DFT results

1. the reaction CNC(CH3)(O)NC* → CNC(CH3)NC* + O* on Ni(111): r2SCAN+rVV10//rev-vdW-DF2 (remark: the same calculation in rev-vdW-DF2 missed its lab check) forward barrier Ea,fwd, referenced to the adsorbed reactant 0.14 eV
2. the reaction MoO2Br* → MoOBr* + O* on Mo(110): optB88-vdW//rev-vdW-DF2 (remark: the same calculation in rev-vdW-DF2 missed its lab check; the saddle has no imaginary mode on a rigid slab; the saddle is mainly another motion than the bond's breaking) forward barrier Ea,fwd, referenced to the adsorbed reactant 0.32 eV
3. reaction Ru(PhEt)(chd)* → Ru(chd)* + PhEt* on Ru(0001) precovered with 1.3 PhEt per nm², 1.59 nm² cell, PhEt: ethylbenzene, chd: 1,3-cyclohexadiene: optB88-vdW//rev-vdW-DF2 (remark: the same calculation in rev-vdW-DF2 missed its lab check on clean surfaces' barriers; the saddle is mainly another motion than the bond's breaking) forward barrier Ea,fwd, referenced to the adsorbed reactant 1.07 eV
4. reaction TiCl* → Ti* + Cl* on Si-terminated C54-TiSi2(111) precovered with 8.8 Si per nm², surface cell area 1.36 nm²: optB88-vdW//rev-vdW-DF2 (remark: the same calculation in rev-vdW-DF2 missed its lab check on clean surfaces' barriers) forward barrier Ea,fwd, referenced to the adsorbed reactant 1.09 eV, activation barrier for the back reaction starting from separately adsorbed products 0.19 eV, change in apparent activation energy relative to the clean surface, both measured from the gas phase -0.25 eV